DFT results

* MgSnSi$_2$O$_6$, Mg$_{\mathrm{Si}}^{0}$ in a sheet, 30 atoms/cell: HSE06 (remark: doubtful) E$_{vac}$ − E$_{VBM}$ 4.57 eV
* intermetallic Y$_4$Co$_3$Ga (Pmm2): HSEsol net magnetization 0.30 μB/atom
* intermetallic Nb$_{10}$Mo(0 0 1) slab (C2/m), 12.3 Å thin film: PBEsol calculated E$_g$ 0.00 eV
* La2Ni3IrGe4 (P4mm), neutral Ir-on-Ni antisite (5-fold site), 30-atom cell: r²SCAN+rVV10 density of states N(E) averaged over approximately E$_F$ ± 0.4 eV 0.629 states/eV per atom